Calculations on HfMoO4 [Cmmm] with r2SCAN0 yield an energy of formation of -2.92 eV/atom.
With r2SCAN meta-GGA, we obtain for CuAg8 [I4/mmm] an energy of formation of 0.03 eV/atom.
With r2SCAN meta-GGA, we obtain for Y2MgGe2 [P4/mbm] an energy of formation of -0.88 eV/atom.
With r2SCAN+rVV10, we obtain for the mercury cadmium sulfide Hg2CdS3 [Cc] an energy of formation of -0.39 eV/atom.